Computed values

We ran MACE-MPA-0 (machine-learned potential) on Sc3Ag2LiO6 (C2/m, no. 12) and found that its Hill shear modulus is 28.81 GPa, its polycrystalline Young's modulus (Hill) is 79.64 GPa, its ν (Hill average) is 0.382, its longitudinal wave speed c_L in a polycrystal is 5.803 km/s, its transverse wave speed c_T in a polycrystalline solid is 2.533 km/s and its elastic-constant Debye temperature T_D is 353.5 K. We ran r2SCAN on Nb2PbBaO6 (Fm-3m, no. 225) (at 7.5 GPa) and found that its theoretical band gap is 0.00 eV. When Nb2BaO6 (C2/m, no. 12) (-1.6% uniaxial strain along [001]) is calculated with HSE06 (remark: without LO-TO splitting), the maximum zone-center phonon frequency (no LO-TO splitting) is 879 cm-1. When GeAs2Te4 (R-3m, no. 166) (+1.2% biaxial strain in the (0001) plane) is calculated with LDA, the cell volume per atom is 26.9 Å^3/atom. We ran rVV10 on NbMo2In9 (Fmmm) and found that its magnetic moment is 0.14 μB/atom. When Ir5Cr (P-62m, no. 189) is calculated with optB88-vdW, the DOS within ~0.2 eV of E_F is 0.909 states/eV per atom. When W3Mo2C5 (Amm2, no. 38) is calculated with r2SCAN+D3(BJ), the formation energy is -0.23 eV/atom. When Ti2NbSn (P4/mmm) is calculated with SOGGA11 (remark: without LO-TO splitting), the maximum zone-center phonon frequency (no LO-TO splitting) is 242 cm-1. We ran PET-OMAD-S (machine-learned potential) on V4As2CN (P-3m1) and found that its Hill shear modulus is 106.5 GPa, its polycrystalline Young's modulus (Hill) is 271.9 GPa, its C11 is 301.1 GPa, its C12 is 124.4 GPa, its C13 is 160.4 GPa and its C33 is 352.8 GPa. We ran vdW-DF3-opt2 on NiNbMo (Ima2, no. 46) and found that its DOS within ~0.2 eV of E_F is 0.987 states/eV per atom. When Ga2Ni2MgLa (P-3m1, no. 164) is calculated with HSEsol (remark: without LO-TO splitting), the maximum zone-center phonon frequency (no LO-TO splitting) is 317 cm-1. We ran WC on NiAs-type BaO (P63/mmc) (+2.4% uniaxial strain along [1-100], other dimensions held) and found that its E_strained − E_unstrained is 4.138 meV/atom and its tension-positive uniaxial stress is 2.665 GPa. We ran PBEsol+D3(BJ) on Al5Bi2AsSe3 (Pmm2) and found that its formation energy referenced to the Pmm2 phases of Al5As3Se3 and Al5Bi3Se3 is 18.23 meV/atom. We ran HSE06 on Zn3BeTe4 (R3m, no. 160) and found that its formation energy is -0.56 eV/atom. When GaInZn4O7 (P6_3/mmc, no. 194) is calculated with PBEsol (remark: without LO-TO splitting), the maximum zone-center phonon frequency (no LO-TO splitting) is 618 cm-1. We ran rev-vdW-DF2 on AgGaSe2 (P3m1) and found that its DOS within ~0.2 eV of E_F is 0.266 states/eV per atom and its mean Fermi velocity ⟨v_F⟩ is 2.203 10⁵ m/s. When AlPd6Ta (P4/mmm, no. 123) is calculated with HSE06, the cell volume per atom is 14.8 Å^3/atom. We ran PBEsol on GeCu2O4 (Fddd, no. 70) (-1% biaxial strain in the (110) plane) (remark: doubtful: it relaxed to a cell whose proportions differ from the given one's by over 8%) and found that its cell volume per atom is 10.8 Å^3/atom. When GaAl2In2Sb4As (Imm2, no. 44) is calculated with r2SCAN+D3(BJ)-ATM+SOC, the CBM effective mass is 0.05 mₑ. We ran PBEsol on Ga3YO6 (R3, no. 146) and found that its transverse wave speed c_T in a polycrystalline solid is 3.390 km/s and its elastic-constant Debye temperature T_D is 513.6 K. We ran rev-vdW-DF2 on IrLuSi3 (I4mm, no. 107) and found that its lowest q = 0 optical phonon frequency ν_opt (minus sign if imaginary) is 32.33 cm-1. When Al3PAs2 (Imm2, no. 44) (+1.5% biaxial strain in the (001) plane) is calculated with rev-vdW-DF2, the theoretical band gap is 1.31 eV. When Hf2GeTiO8 (Cmm2) is calculated with r2SCAN+D3(BJ)-ATM, the static dielectric constant is 43.1. We ran PBE0 on Al2BP3 (P3m1, no. 156) (at 6 GPa) and found that its theoretical band gap is 2.26 eV. We ran r2SCAN+rVV10 on ScCu4In (F-43m) (+1.6% uniaxial strain along [001]) and found that its DOS within ~0.2 eV of E_F is 0.097 states/eV per atom, its E_strained − E_unstrained is 1.704 meV/atom and its tension-positive uniaxial stress is 2.412 GPa. When BiNaSeTe (R3m, no. 160) is calculated with PBEsol, the Hill shear modulus is 18.88 GPa, the polycrystalline Young's modulus (Hill) is 47.60 GPa, the C11 is 68.14 GPa, the C12 is 20.58 GPa and the C13 is 20.98 GPa. When NaCd2InSeS3 (Cm) is calculated with r2SCAN, the formation energy is -0.93 eV/atom. When rock-salt MgSe (-2% uniaxial strain along [111]) is calculated with LDA, the cell volume per atom is 19.9 Å^3/atom. We ran Tersoff (force field) on 2H-SiC (+0.5% uniaxial strain along [11-20]) and found that its E_strained − E_unstrained is 0.394 meV/atom and its tension-positive uniaxial stress is 2.500 GPa. We ran PET-OMat-S (machine-learned potential) on Cd4BeS2Se3 (Imm2, no. 44) (remark: without LO-TO splitting) and found that its maximum zone-center phonon frequency (no LO-TO splitting) is 465 cm-1. When CaHOF (R3m, no. 160) (+0.8% biaxial strain in the (0001) plane) is calculated with SevenNet-l3i5 (machine-learned potential), the E_strained − E_unstrained is 0.655 meV/atom and the mean biaxial stress (tension positive) is 0.934 GPa. When Y2TeH4 (R-3m, no. 166) (on the lattice of La2TeH4) is calculated with AM05, the theoretical smallest direct gap is 1.263 eV.